AsGa₂P (R3m, No. 160), (11-20) face, film thickness 5.8 Å
functional: LDA
ionization potential: 5.36 eV